Calculated properties

r²SCAN gives La₂CuFeO₆ (P2₁/c) an average volume per atom of 12 Å³/atom.

r²SCAN predicts that Sr₆YAl(BO₃)₆ (R-3) has an average volume per atom of 12 Å³/atom.

r²SCAN predicts that Ba₄ZnSi₃(001) surface (Pmm2) has a specific surface energy of 0.2 J m-2.

diffusion Monte Carlo on cohesion (with LDA's fixed nodes, against r2SCAN) gives K₂CaBr₄ (Pbam) a diffusion Monte Carlo correction to the cohesive energy of 0.08 eV per atom.

r²SCAN predicts that LaMnB (P4/nmm) has a bulk modulus K of 53 GPa.

diffusion Monte Carlo on cohesion (with LDA's fixed nodes) predicts that K₂LiSb (Cmcm) has an E_coh (DMC) of 2.09 eV per atom.

r²SCAN gives the (0001) surface of Zr3Al3C5 (P63/mmc) a specific surface energy of 1.8 J m-2.

r²SCAN gives TiCo₆Ge₆(10-10) surface (P6/mmm) a specific surface energy of 1.6 J m-2.